CuPdSc (space group I4mm) by DFT-r2SCAN -> calculated VBM–CBM gap 0.00 eV
Al2CuCo3 (space group P4mm) by DFT-HSE06 (remark: doubtful: it relaxed to a cell whose proportions differ from the given one's by over 8%) -> lowest zone-center optical phonon frequency (negative if imaginary) 96.33 cm-1